Calculated properties

substitutional F at a site 4.2 Å below the Ru(0001) surface by BEEF-vdW on rescaled rev-vdW-DF2 geometries (remark: the same calculation in rev-vdW-DF2 missed its lab check on pure metals) → substitution energy (F taken from gaseous HF minus ½ H2, Ru returned to solid Ru) 4.27 eV
clean monoclinic HfO2(001) surface, surface Hf atom (bonded to 5 O, and to Cl of the adsorbate; 0.9 Å below the adsorbate-free surface's top heavy atom; one of 2 alike) beside reacted TiCl4 (split into Cl3Ti (on Hf and O) and Cl (on Hf)), surface coverage 0.95 nm⁻² by r2SCAN ΔSCF on r2SCAN+rVV10 geometries (remark: its lab check passed, but had no case like this; the surface is metastable, as it has a lower form; other products may be lower; less sure for a transition metal in a compound) → core-level Hf 4f7/2 binding-energy shift (relative to the substrate's own line) -0.16 eV, initial-state part of the Hf 4f7/2 shift (relative to the substrate's own line) -0.28 eV, final-state (screening) part of the Hf 4f7/2 shift (relative to the substrate's own line) 0.12 eV
gaseous tBuNH2, name: tert-butylamine by B2GP-PLYP-D3(BJ)//ωB97X-D3(BJ) → vertical ionization energy 9.27 eV, adiabatic ionization energy 8.51 eV
isolated TiO2(001) slab of 2 cation planes built from the α-PbO2-like Pbcn phase, bare slab, Miller indices for a 4.5 × 5.5 × 4.9 Å cell by HSE06 on r2SCAN+rVV10 geometries (remark: not checked against measurements; the film left that phase as it relaxed, and what it became depends on the search; the k-mesh can miss a band edge) → ionisation energy (mean of both faces) 8.01 eV, electron affinity (mean of both faces) 3.95 eV, calculated band gap (counting any surface states) 4.06 eV